Calculated properties

According to transition-state theory on ωB97M-V//r²SCAN+rVV10, the reaction C4H7O2* + H* → nPrCOOH at a full inhibitor layer of butanoic acid (bound by nPrCOOH + NH2* → C4H7O2* + NH3; 4.3 per nm²) on amorphous Si3N4 with surface densities of 4.3 NH2 and 4.3 NH per nm² (cell footprint 1.16 nm²) (remark: r2SCAN+rVV10 missed its lab check on layers' densities and losses; a higher saddle may lie on the way; its edge-sharing tetrahedra may be unusually reactive; one patch of a glass that a learned potential made; the slab has a lower form; with estimated vibrations) has a log10 of the first-order rate constant of the forward reaction in s⁻¹ at 250 °C of -13.1.
At the PBE0-D3(BJ)//ωB97X-D3(BJ) level, gaseous n-C4F9 (name: nonafluorobutyl radical) (remark: not checked against measurements) shows a vertical ionization potential of 10.26 eV, an EA (vertical) of 0.97 eV and a negative-ion vertical detachment energy of 2.91 eV.
At the r²SCAN with half a core hole level, an O atom (neighbours Ga at 1.82 Å (which has 4 O), Zn at 1.94 Å (4 O), Zn at 2.08 Å (5 O)) in amorphous oxide with a metal composition of In:Ga:Zn = 1:1:4 (quenched sample no. 1, free of defects, convolved with a 1 eV broadening function, energies calibrated on the observed peak of ZnO) (remark: not checked against measurements; a learned potential made the glass) shows an O K-edge σ_abs at peak 1 of 2 of 1.32 Mb and a maximum cross-section σ_max of O K-edge absorption peak 2 of 2 of 0.55 Mb.
At the transition-state theory on r²SCAN+rVV10 level, the reaction Cl* + H* → HCl(g) (recombinative desorption) at two top atoms that surface each other across a trough (Si-Cl and Si-H) on otherwise H-covered Si(110) (1.25 nm² cell) (remark: this method missed its lab check on barriers; the products lie above the transition state) shows a log10(k/s⁻¹) at 400 °C of -7.5, a log10(k/s⁻¹) at 600 °C of -2.5, a log10(k/s⁻¹) at 800 °C of 0.6 and a log10(k/s⁻¹) at 1000 °C of 2.8.